(100) tetragonal MgLaPd2Zn surface (space group I-4m2), 4.0 Å thin film
functional: PBEsol
work function Φ: 3.64 eV

tetragonal CaFeNiSi2 (space group I-4m2)
functional: PET-OMat-S (machine-learned potential)
bulk modulus K: 109 GPa

orthorhombic Hg4SSe3 (space group Pmm2)
functional: r²SCAN
unit-cell edge length a: 4.315 Å
b-axis length: 8.650 Å
c: 6.138 Å

cubic PdCu4Sb (space group F-43m), neutral missing Sb atom (v_Sb), 24-atom host supercell
functional: HLE17
DOS near EF (about ±0.4 eV): 0.336 states/eV per atom

Ca2CdI6 (space group C2/m), sheet, 1 layer
functional: r2SCAN+D3(BJ)
electron affinity χ: 3.60 eV

Ti3Nb2C4 (space group C2/m)
functional: r²SCAN
DOS near EF (about ±0.4 eV): 0.339 states/eV per atom

trigonal TiPt2Se3Te3 (space group P3m1)
functional: r2SCAN+D3(BJ)
unit-cell edge length a: 3.853 Å
c: 16.53 Å

trigonal TiNbSi (space group P31m), Mo incorporated on the Ti sublattice (Mo_Ti), 1 in every 9 substituted
functional: r²SCAN
unit-cell edge length a: 6.814 Å
c: 3.534 Å
avg. dopant–NN distance (12 neighbors): 2.830 Å
volumetric strain based on volume per atom: -0.281 %

monoclinic V2Se3 (space group P21/m)
functional: HSE06
DOS near EF (about ±0.2 eV): 0.289 states/eV per atom

HfTiNi4 (space group F-43m), Pt substituting for Ni, 1 in 16
functional: PBEsol
DOS near EF (about ±0.4 eV): 1.065 states/eV per atom

La4PoTe3 (space group Pm-3m), neutral La vacancy (next to 2 Po and 4 Te), 32-atom cell, from the pure elements
functional: r2SCAN+SOC
remark: doubtful: it includes the strain energy of another functional's geometry
defect formation enthalpy ΔHf: 1.30 eV

C15 NbCr2 (space group Fd-3m), Pb substituting for Cr, 1 in 16
functional: PBEsol
DOS near EF (about ±0.4 eV): 1.004 states/eV per atom

Nb3VCu8 (space group C2/m)
functional: r²SCAN
ΔEf: 0.12 eV per atom

tetragonal Hf2Pt9Ga (space group P4/mmm), neutral Pt-on-Hf antisite defect (Pt_Hf), 24-atom host supercell
functional: r2SCAN+SOC
DOS near EF (about ±0.4 eV): 0.671 states/eV per atom

thortveitite-type Sc2Si2O7, Rh incorporated on the Sc sublattice (Rh_Sc), 1 in every 8 substituted
functional: DD-r2SCANH
theoretical largest eigenvalue gap in the neighborhood of the Fermi level: 5.974 eV
theoretical energy separation between the highest filled and lowest empty states: 5.974 eV

tetragonal Sr2CuNi3Sb4 (space group P-4m2), neutral C interstitial (C_i), 30-atom host supercell
functional: HSE06
DOS near EF (about ±0.4 eV): 0.341 states/eV per atom

(10-10) hexagonal Zr2Ge surface (space group P-62m), 6.4 Å thin film
functional: PBEsol
theoretical bandgap energy: 0.00 eV

SrAuZn (space group Pnma)
functional: PBEsol
volume: 22.9 Å³/atom

rhombohedral SrPdZnGa (space group R3m), neutral missing Pd atom (v_Pd), 32-atom host supercell
functional: r²SCAN
average nearest-neighbor outward relaxation at the defect site: -0.035 Å
max. displacement of host atoms: 0.199 Å

Co3Pt5 (space group P4/mmm), (110) surface, 9.5 Å film
functional: PBEsol
average distance from each atom to its closest neighbor: 2.546 Å
film thickness measured between the outermost atomic centers: 7.585 Å
shortest interatomic distance: 2.511 Å

monoclinic Ge7Si3C6 (space group Cm), P incorporated on the C sublattice (P_C) (site 1 of 6), P doping level: 8.33%
functional: LDA
DOS near EF (about ±0.4 eV): 0.146 states/eV per atom

monoclinic BaCaCuO3 (space group C2/m)
functional: BEEF-vdW
DOS near EF (about ±0.4 eV): 0.131 states/eV per atom

Ga4Al3N7 (space group Cm)
functional: r²SCAN
unit-cell edge length a: 13.68 Å
b-axis length: 3.143 Å
c: 7.698 Å

monoclinic In2GaBP4 (space group Pm), neutral F interstitial (F_i), 32-atom host supercell
functional: r2SCAN+rVV10
theoretical largest eigenvalue gap in the neighborhood of the Fermi level: 0.819 eV
theoretical energy separation between the highest filled and lowest empty states: 0.000 eV

(11-20) rhombohedral InGa4PAs4 surface (space group R3m), 8.1 Å thin film
functional: r²SCAN
ionisation energy: 5.28 eV

(11-20) hexagonal Hf4InGaN2 surface (space group P-6m2), 8.0 Å thin film
functional: HISS
remark: doubtful
DOS near EF (about ±0.2 eV): 0.345 states/eV per atom

triclinic LaFeAl11 (space group P-1)
functional: HSE06
DOS near EF (about ±0.4 eV): 0.367 states/eV per atom

(10-10) rhombohedral CaPd2NiGa4 surface (space group R-3m), 6.0 Å thin film
functional: PET-OMat-S (machine-learned potential)
γ_surf: 1.00 J m-2

ramsdellite TiO2, Sb incorporated on the Ti sublattice (Sb_Ti), Sb doping level: 25%
functional: r²SCAN
unit-cell edge length a: 9.721 Å
b-axis length: 3.033 Å
c: 4.868 Å
avg. dopant–NN distance (6 neighbors): 2.014 Å
volumetric strain based on volume per atom: 5.511 %

delafossite CuInO2 (space group R-3m), Mn incorporated on the In sublattice (Mn_In), 1 in every 7 substituted
functional: HSE06
theoretical energy separation between the highest filled and lowest empty states: 1.340 eV
total spin magnetic moment of the cell: 4 μB
highest spin moment of any atom: 3.880 μB

GaAl3P3As (space group Amm2), neutral Ga-on-Al antisite (next to 1 As and 3 P), 32-atom cell
functional: HSE06
theoretical largest eigenvalue gap in the neighborhood of the Fermi level: 1.963 eV
theoretical energy separation between the highest filled and lowest empty states: 1.963 eV

tetragonal TaNbCu3Al3 (space group P4mm), Co incorporated on the Cu sublattice (Co_Cu) (next to 2 Al, 6 Cu, 2 Nb and 2 Ta), 1 in every 12 substituted
functional: HSE06
DOS near EF (about ±0.4 eV): 0.421 states/eV per atom